Formula; Symmetry; Functional; Result
Rb2TeO4; Ama2, no. 40; r²SCAN; "electron mass (along c) 0.63 m_e; electron mass (along b) 0.66 m_e; electron mass (along a) 0.66 m_e"
RaSrO2; R-3m, no. 166; r²SCAN; "electron mass (in the ab plane) 0.50 m_e; electron mass (along c) 0.58 m_e"
CuScTe2; P3m1, no. 156; r2SCAN+rVV10; "electron mass (in the ab plane) 0.60 m_e; electron mass (along c) 0.83 m_e"
Sr4SbAsI2; P2/m, no. 10; r2SCAN+rVV10; "electron mass (along b) 0.39 m_e; electron mass (at 3° from [101]) 0.41 m_e; electron mass (at 2° from [10−1]) 0.46 m_e"